Calculated properties

- tantalum disilicide (P6₂22, no. 180), yttrium-on-silicon substitution: r2SCAN Bader charge of Y 1.32 e, magnetic moment of Y 0 μB, relaxation volume 16.9 Å³, shortest Y-Si distance 2.72 Å, shortest Y-Ta distance 2.79 Å
- NiSi2 (Fm-3m), Y on Si's site: r2SCAN Bader charge of Y 1.52 e, magnetic moment of Y 0 μB, relaxation volume 16.9 Å³, shortest Y-Ni distance 2.53 Å, shortest Y-Si distance 2.79 Å
- hafnium zirconate (Pc, no. 7), yttrium-on-hafnium substitution neighboring a fluorine-on-oxygen substitution, polar orthorhombic phase, Hf and Zr in alternate (001) planes, charge -2, on the O site with 2 Zr at 2.04 to 2.16 Å and 1 Hf at 2.13 Å, atom: Y with 7 O at 2.15 to 2.56 Å and 1 F at 2.35 Å, part of the defect: r2SCAN Bader charge of Y (ground state) 2.25 e
- aluminium nitride, vacancy on the nitrogen sublattice neighboring an yttrium-on-aluminum substitution, charge +3, atom: Y with 4 N at 2.14 to 2.83 Å, part of the defect: r2SCAN Bader charge of Y (ground state) 1.92 e